Computed values

LaAg2O4 (space group C2/c, #15), neutral vacancy on the oxygen sublattice (VO), 28-atom supercell / DFT (PBEsol) / max. displacement of host atoms 0.270 Å
Mn3B2 (space group P4/mbm, #127), neutral vacancy on the boron sublattice (VB), 40-atom supercell / r2SCAN meta-GGA / max. displacement of host atoms 0.070 Å
SnGe7 (space group C2/m), neutral Ge interstitial, 32-atom cell / r2SCAN meta-GGA / max. displacement of host atoms 1.456 Å
Ca4GeSe5 (space group I4, #79), neutral hydrogen interstitial defect (H_i), 30-atom supercell / r2SCAN meta-GGA / max. displacement of host atoms 0.607 Å
CuGa4AlTe8 (space group P-42m, #111), neutral tellurium self-interstitial (Te_i), 28-atom supercell / r2SCAN meta-GGA / max. displacement of host atoms 0.899 Å
Sc4PSe2S (space group P2/m, #10), neutral sulfur self-interstitial (S_i), 32-atom supercell / r2SCAN meta-GGA / max. displacement of host atoms 0.478 Å
Pt3In4 (space group R-3m, #166), neutral platinum self-interstitial (Pt_i), 28-atom supercell / r2SCAN meta-GGA / max. displacement of host atoms 0.213 Å
Zr6FeGa2 (space group P-62m, #189), neutral iron antisite on the zirconium site (FeZr) (14-fold site), 27-atom supercell / r2SCAN meta-GGA / max. displacement of host atoms 0.181 Å
In2AlAsSb2 (space group I-4m2, #119), neutral indium self-interstitial (In_i), 30-atom supercell / r2SCAN meta-GGA / max. displacement of host atoms 0.322 Å
SrLa3Al8 (space group Cm), neutral La interstitial, 36-atom cell / r2SCAN meta-GGA / max. displacement of host atoms 0.790 Å
FrMnBr3 (space group P63/mmc, #194), neutral manganese self-interstitial (Mn_i), 30-atom supercell / r2SCAN meta-GGA (remark: not the ground state) / max. displacement of host atoms 0.635 Å
Zr4InGeN2 (space group P-6m2), neutral N interstitial, 32-atom cell / r2SCAN meta-GGA / max. displacement of host atoms 0.231 Å
Zr5Sb3P (space group P63/mcm, #193), neutral nitrogen interstitial defect (N_i), 36-atom supercell / r2SCAN meta-GGA / max. displacement of host atoms 0.254 Å
NiTeO4 (space group Imma, #74), neutral lithium interstitial defect (Li_i), 24-atom supercell / r2SCAN meta-GGA (remark: not the ground state) / max. displacement of host atoms 0.060 Å
ordered Mg0.5Cd0.25Zn0.25S (space group P3m1, #156), neutral magnesium self-interstitial (Mg_i), 48-atom supercell / DFT (PBEsol) / max. displacement of host atoms 1.173 Å
ScGe3 (space group Cmcm, #63), neutral boron interstitial defect (B_i), 32-atom supercell / r2SCAN meta-GGA / max. displacement of host atoms 0.178 Å